DFT results

With r2SCAN, we obtain for InGa6P5As2 (R3m, #160) a wavenumber of the lowest-lying optical phonon at the Brillouin zone centre (negative if imaginary) of 36.43 cm^-1.
Calculations on digallium pentatelluride (I4/m, #87) with PBEsol (remark: doubtful) yield a static k value of 25.4.
With r2SCAN, we obtain for NbCr2C2N (Amm2, #38) (on the lattice of NbW2C2N) a wavenumber of the lowest-lying optical phonon at the Brillouin zone centre (negative if imaginary) of 160.1 cm^-1.
Calculations on Ir5In (P-62m) with r2SCAN yield a near-Fermi-level density of states (DOS, window half-width ≈ 0.2 eV) of 0.843 states/eV per atom, a direction-averaged Drude plasma frequency of 3.907 eV, a basal-plane Drude plasma energy ħω_p of 3.585 eV, an unscreened plasma frequency along c of 4.482 eV, a bulk resistivity × MFP, directional mean of 12.31 10⁻¹⁶ Ω m² and an in-plane ρ_0 × λ (⊥ c) of 13.87 10⁻¹⁶ Ω m².
With r2SCAN, we obtain for CaBi2S4 (C2/m, #12) a ΔE_f of -1.03 eV per atom.
With r2SCAN, we obtain for Na2TaBiO6 (R3, #146) (+1.6% biaxial strain in the (10-10) plane, other dimensions held) (remark: without LO-TO splitting) a maximum zone-center phonon frequency (no LO-TO splitting) of 798 cm^-1.
Calculations on Mg2Zn2Se3Te (Pm, #6) with r2SCAN yield an average distance from the Mg site to its 4 nearest neighbors of 2.595 Å.
Calculations on MgTaAu2 (I4/mmm, #139) with OFR2 yield a near-Fermi-level density of states (DOS, window half-width ≈ 0.2 eV) of 0.524 states/eV per atom and an average band velocity magnitude at E_F of 4.924 10⁵ m/s.
With HSE06, we obtain for GaAlN2 (R3m, #160) (+3.6% biaxial strain in the (0001) plane, other dimensions held) a theoretical electronic band gap of 3.38 eV.
With r2SCAN, we obtain for Ca3SnF2 (Cmcm, #63) (+1.6% biaxial strain in the (001) plane, other dimensions held) an average distance from each atom to its closest neighbor of 2.478 Å, a min. F–1NN distance of 2.297 Å and a maximum first-shell F–neighbour separation r_max of 2.315 Å.
Calculations on SiGe (P3m1, #156) (at 4.5 GPa) with LDA yield a volume of 19.6 Å³ per atom.
With LDA, we obtain for Cd2GeSiBi4 (I-4, #82) (at 3 GPa) (remark: without LO-TO splitting) a maximum zone-center phonon frequency (no LO-TO splitting) of 318 cm^-1.